Q: What does RPBE//rev-vdW-DF2 give for Al(dmap) adsorbed on Al/Ni-terminated NiAl(110) precovered with 3.2 Al(CH3) per nm² (0.94 nm² cell, dmap: 1-dimethylamino-2-propoxide) (remark: the same calculation in rev-vdW-DF2 missed its lab check on clean surfaces)?
A: The formation energy with Al(s), CH4(g), H2O(g), NH3(g) and H2(g) as reference species is 4.77 eV and the adsorption energy penalty vs. the clean surface (positive = weaker binding) is 0.76 eV.

Task: estimate the r²SCAN result for an interstitial O2 molecule in amorphous In-Ga-Zn oxide (In:Ga:Zn = 3:1:2) (at a site beside a void where it rests at charge 0 as a triplet O2 molecule, with O bonded to Zn at 2.27 Å, and O bonded to Zn at 2.13 Å, Fermi level at the conduction band minimum, against O2 gas) (remark: a learned potential made the glass; not checked against measurements, and a related check on crystals missed; without dispersion; one site in one model; includes a lasting rearrangement of the glass).
Answer: energy of formation for charge state -1 0.20 eV

Task: estimate the RPBE//rev-vdW-DF2 result for HCO/Rh(111) with 1.9 acac nm⁻² preadsorbed (1.57 nm² cell, acac: acetylacetonate) (remark: the same calculation in rev-vdW-DF2 missed its lab check on clean surfaces).
Answer: energy of formation from CH4(g), H2O(g) and H2(g) 2.14 eV

Task: estimate the rev-vdW-DF2 result for TiCp2(NH) adsorbed on N/Ti-terminated TiN(100) (remark: this method missed its lab check).
Answer: E_form using solid Ti and CH4, NH3 and H2 gases as references 8.15 eV